Within r2SCAN+D3(BJ), Ga₂PAs in Pm, no. 6 (ordered, space group Pm, 44% unlike pairs) (remark: doubtful: it includes the strain energy of another functional's geometry) is found to have a ΔE relative to the Pm ordered structure (56% unlike pairs) of 2.692 meV per atom.